Ta₇Ca₆N₁₄ (No. 148); r2SCAN; lowest of the three principal plasma energies: 2.73 eV; second-highest principal plasma energy divided by the highest: 1; flat-surface absorptance averaged over the solar spectrum: 57 %; visible light transmittance of a film 200 nm thick: 10 %; plasmonic quality factor −ε_1/ε_2 at 555 nm: 0.00; 555 nm reflectivity: 21 %
Mn₅Co₃O₉ (No. 4); r2SCAN+U; calculated E_g^dir: 1.00 eV
Ho₄Sb₃ (No. 139), (001)-oriented surface; PBEsol; surface energy: 0.65 J m⁻²
NiSnO₃ (nickel stannate) (No. 148); r2SCAN+U; density: 6.71 g/cm3; energy relative to the most stable decomposition products: 52 meV per atom
Sc₃PS₃ (No. 221); r2SCAN+rVV10; incompressibility: 96 GPa
AgLaO₂ (No. 166); r2SCAN, Reuss's bound at 300 K; bulk modulus (Reuss bound) at room temperature calculated with r²SCAN: 96.6 GPa
PdLi₄H₄ (No. 87); r2SCAN; density: 2.86 g/cm3; atomisation energy per atom: 2.58 eV per atom; electronic DOS g(E_F): 0.158 per eV per atom
As₂S₃ (arsenic trisulfide) (No. 144), temperature: 600, bands: hse06, doping: 21; r2SCAN's bands fitted to HSE06's (with spin-orbit coupling); bandgap of the input band structure (HSE06 with spin-orbit coupling, negative if the bands overlap): 2.08 eV
Cs₂Si₂Te₂S₃ (No. 198), (201)-oriented surface; r2SCAN+rVV10; surface energy: 0.24 J m⁻²
cubic scandium oxide; DD-r2SCANH; excess of the smallest direct bandgap over the fundamental bandgap at the DD-r2SCANH level: 0.00 eV
InHg₂Ag₃ (No. 13); PBEsol; G-modulus: 23 GPa; modulus of elasticity: 65 GPa
Sr2PbTiO6 (P21/c), (001) surface; r2SCAN; surface energy: 0.95 J m⁻²